DFT results

CH₂CO* + O* → CHCO* + OH* on Mo(110) by r²SCAN+rVV10//rev-vdW-DF2 (remark: the same calculation in rev-vdW-DF2 missed its lab check) => reaction barrier referenced to the separately adsorbed reactants 1.52 eV
Ir(C₂H₅)Cl₂* + H* → IrCl₂* + C₂H₆* on Ir(111) by rev-vdW-DF2 (remark: this method missed its lab check) => reaction barrier referenced to the separately adsorbed reactants 0.69 eV